ZrNi2Sb (space group P63/mmc) | AM05 | mean atomic volume 15.4 Å3/atom